First-principles data

Within r2SCAN, Ca8Ni3Pt (Pm) (-0.8% uniaxial strain along [001]) is found to have a first-shell Ni bond distance (max.) of 2.535 Å and a mean lateral strain ε_lat of 0.176 %.